Within GGA-PBEsol, orthorhombic LiBaCaCuO4 (Pmmm, #47) (superlattice period 1 + 1) is found to have a volume per atom of 13.1 Å^3/atom.
monoclinic SrAgBiS3 (P21/m, #11) was studied in SevenNet-0+D3(BJ) (machine-learned potential), where its volume per atom equals 23.8 Å^3/atom.
Within DFT-LDA, a sheet of SnZnS2 (remark: doubtful) is found to have an ionisation energy of 4.52 eV.
orthorhombic ZrGeO4 (Cmmm, #65) was studied in MACE-MPA-0 (machine-learned potential), where its E_f equals -2.56 eV atom⁻¹.